{"compound": "O vacancy with 2 added H atoms near the amorphous Al2O3/bixbyite In2O3(001) interface", "system": "7.3 Å inside the bixbyite In2O3 layer, measured from interface 1", "method": "DFT-r2SCAN", "remark": "one site in one model; not checked against measurements", "binding energy (positive if bound) relative to 2 separate atoms of interstitial H 7.3 Å into the bixbyite In2O3 (Fermi level at the CBM of bixbyite In2O3) [eV]": -0.29}